Computed values

formula & system & functional & remark & most stable charge state over the full Si bandgap [e] \\
\hline
P on Si's site with added H near the SiO$_2$/Si(001) interface, model 3 & 3.4 Å into the Si from interface 1 & TASK & one site in one model; shallow levels aren't counted & 0.00 \\
O_i near the interfaces of HfO$_2$ with a SiO$_2$ interlayer on Si(110) & 4.1 Å into the amorphous HfO2 from interface 3, the second interface of SiO2 with HfO2, bonded to 2 Hf + 1 O at charge 0, bonded to 3 Hf at charge -2 & HISS & one site in one model; shallow levels aren't counted; the defect moves or rebonds away from this site; its depth differs with its charge & -2 \\